Calculated properties

Within r²SCAN, a (10-10)-oriented Zr2N2S surface in No. 164 (terminated by a half layer of S, with ZrN beneath, from the bulk band edges) is found to have a CBM depth below vacuum of 4.82 eV.

The (0001) surface of W2MoSe6 in P3m1 (ending in Se over W, Se, Se and Mo, from the bulk band edges) was studied in HSE, where its CBM depth below vacuum equals 3.76 eV.

Within r2SCAN+U, a (110)-oriented Sr2NiTeO6 surface in No. 225 (terminated by 2 O, with Sr2NiTeO2 beneath, from the bulk band edges) is found to have a CBM depth below vacuum of 4.09 eV.

Within HSE, a (10-11)-oriented MgRh2SnO6 surface in No. 146 (terminated by a half layer of O, with Mg, O and O beneath, from the bulk band edges) is found to have a CBM depth below vacuum of 2.45 eV.